Computed values

Crystal  Symmetry  Functional  Remark  Magnetic moment [μB/atom]
Ba6Pd2O  C2/c  r2SCAN meta-GGA  the magnetic order is undecided  0.12
BaAu2O4  I41/a  r2SCAN+U  -  0.00
Bi2Se2S  R-3m  vdW-DF3-opt2  -  0.00
SrCo7Pd24  Pm-3m  r2SCAN meta-GGA  the magnetic order is undecided  0.53